DFT results

formula & system & functional & remark & result \\
\hline
amorphous In-Ga-Zn-O (In:Ga:Zn = 5:1:3) & 8 Ga atoms, defect-free, quenched sample 3 & r2SCAN with semicore states & such values missed their lab check; a learned potential made the glass & mean absolute ⁷¹Ga quadrupolar coupling constant C_Q over all sites 15.6 MHz; mean gallium-71 quadrupolar coupling magnitude C_Q for the 4 atoms with 4 oxygen nearest neighbours 13.2 MHz; mean gallium-71 quadrupolar coupling magnitude C_Q for the 4 atoms with 5 oxygen nearest neighbours 17.9 MHz \\
SiMe3Cl adsorbed on Si0.5Ge0.5(100)-(2×1), with one H on each dimer atom & coverage 0.82 per nm², intact & ωB97M-V//r2SCAN+rVV10 & not checked against measurements; one random arrangement of the alloy & E$_{ad}$ (negative values indicate attraction to the surface) -0.41 eV \\
gas-phase reaction TiF3(OH) → TiF3 + OH & - & a collision-limit estimate on CCSD(T)//PBE0-D3(BJ) & not checked against measurements & upper bound on log10(k∞/s⁻¹) at 200 °C -31.9; upper bound on log10(k∞/s⁻¹) at 300 °C -23.4; upper bound on log10(k∞/s⁻¹) at 400 °C -17.4 \\
amorphous SiO$_{2}$ with 4.1×10¹⁴ OH/cm² & reaction W(CO)6 → W(CO)5* + CO at a full inhibitor layer of (dimethylamino)trimethylsilane (bound by SiMe3(NMe2) + H* → SiC3H9* + C2H7N; 2.8 per nm²), less one molecule per cell,, 1.45 nm² cell & r2SCAN+rVV10 & one patch of a glass that a learned potential made; the slab has a lower form & Bader charge on the reacting O atom in the transition state -1.67 e; Bader charge on the reacting W atom in the transition state 1.59 e; Bader charge on the reacting C atom in the transition state 1.17 e \\
Bi⁻ formation from gaseous Bi(SiH$_{3}$) by electron attachment with loss of neutral SiH$_{3}$ & - & ωB97M-V//ωB97X-D3(BJ) & not checked against measurements & 0 K thermochemical threshold energy 0.93 eV \\
surface reaction CH$_{3}$C(CH)O* → CH$_{3}$C(C)O* + H* on the Si-terminated MnP-type RhSi(011) surface (axes b < a < c) & - & RPBE//rev-vdW-DF2 & - & intrinsic activation energy of the surface step, from the adsorbed reactant 1.51 eV \\
amorphous In-Ga mixed oxide with a molar In-to-Ga ratio of 1:1 & Ga atom (with a share of the trapped electrons; neighbours O at 1.86, 1.91 and 1.93 Å; nearest metal Ga at 2.43 Å; 2.97 Å from the defect) at interstitial H (charge -1; as a hydroxyl; nearest metals Ga at 2.4 Å, In at 2.6 Å, Ga at 2.9 Å, Ga at 3.0 Å and Ga at 3.1 Å) & r2SCAN & not checked against measurements; a learned potential made the glass; metals trap two of the electrons, and in HSE06 such forms are almost never as stable as charge +1; includes a lasting rearrangement of the glass; without the cell's charged background, about 0.2 eV higher per unit of positive charge; with the core hole its sign may differ & initial-state Ga 1s core-level shift (CLS) from the mean Ga binding energy in the defect-free film 0.06 eV; defect-induced initial-state shift in the Ga 1s binding energy of the same atom 0.09 eV \\
one added water molecule (whole or as two hydroxyls) in amorphous In-Ga-Zn oxide (In:Ga:Zn = 2:3:1) & at a site beside a void where it rests at charge 0 as two hydroxyls, with O bonded to Ga at 1.93 Å, In at 2.21 Å, and O bonded to Zn at 2.04 Å, In at 2.19 Å, Fermi level at the conduction band minimum, against water vapour & HSE06 & a learned potential made the glass; not checked against measurements, and a related check on crystals missed; without dispersion; one site in one model & E$_{form}$, charge state 0 -1.57 eV \\
p(2×2) asymmetric-dimer model of clean Si(100) & one impact of a neutral 5 eV Cl atom, incident along the normal, aimed at a point 0.1 Å from the highest Si atom, on a line that passes 0.10 Å from Si at the top and 1.82 Å from Si 1.4 Å below the top, slab at 0 K & RPBE on r2SCAN geometries & not checked against measurements; one trajectory, not a mean & lasting energy change (of the relaxed slab holding the Cl and whatever left it, at rest, over the untouched slab and the free projectile) -3.31 eV \\
reaction [Pb(H$_{2}$O)$_{6}$]²⁺ + C$_{4}$H$_{4}$O$_{6}$²⁻ ⇌ [Pb(C$_{4}$H$_{4}$O$_{6}$)(H$_{2}$O)$_{2}$] + 4 H$_{2}$O in aqueous solution & ligand, in any protonation state: L-tartrate & r2SCAN-D4/SMD//B3LYP-D4 with 12 explicit outer waters & the same calculation in ωB97M-V/SMD missed its lab check; the method's mean absolute error on like measurements is 1.9 log units & log10 of the stability constant at 25 °C 5.6 \\
Mo(CH$_{2}$CHCH$_{2}$)* dissociation to Mo(CH$_{2}$CCH$_{2}$)* + H* at the (321) surface of molybdenum & - & rev-vdW-DF2 & this method missed its lab check & intrinsic activation energy of the surface step, from the adsorbed reactant 0.75 eV \\
reaction Co(acac)2(g) + 2 SiH3N(CH3)2(g) → CoSi2(s) + 2 CH3NCH2(g) + 3 C2H2(g) + 4 CO(g) + 8 H2(g) & acac: acetylacetonate & ωB97M(2) with measured sublimation enthalpies and rev-vdW-DF2's formation energy of the solid & the same calculation in ωB97M-V missed its lab check & heat of reaction at 298 K (ΔH) 11.81 eV \\